DFT results

| crystal | space group | case | functional | volume [Å³/atom] |
|---|---|---|---|---|
| Cs2SrCdCl6 | No. 225 | -1.6% (110) biaxial strain | DFT (r2SCAN) | 31.9 |